First-principles data

substrate-free (100) film of beta-Ga2O3 (C2/m) made up of 6 cationic layers, indices on the 12.2×3.0×5.8 Å cell, (2×1) cell, no passivation, 2 Zn_Ga and 1 V_O per 35 Å² supercell, dopants in the top cation layer
functional: r²SCAN+rVV10
remark: not checked against measurements
average ECN of Zn: 3.45
average bond length around zinc: 1.938 Å
average q_Bader(Zn): 1.28 e
closest Zn···Zn contact distance: 2.86 Å
shortest Zn–V_O distance: 2.09 Å
mean change of the bond vectors well away from the dopants: 0.00 Å

vacuum-separated Hf0.5Zr0.5O2 (101) slab containing 6 cation planes and constructed from the tetragonal structure (space group P42/nmc), (hkl) relative to a 3.6 Å × 3.6 Å × 5.2 Å cell, planes alternately Hf and Zr, adsorbate-free, 1 Zn on Hf sites with 1 V_O per 45 Å² cell, dopants in the first cation layer
functional: r²SCAN+rVV10
remark: not checked against measurements; the doped film is only metastable
average ECN of Zn: 3.9
average bond length around zinc: 2.032 Å
average q_Bader(Zn): 1.36 e
shortest Zn–V_O distance: 3.81 Å
mean change of the bond vectors well away from the dopants: 0.01 Å